crystal, space group, method, remark, calculated band gap [eV]
Na2VO2(PO4), "P21/c, #14", r2SCAN meta-GGA, -, 3.65
TmO(OH), "P21/m, #11", HSE06 hybrid DFT, 4f levels left out, 5.78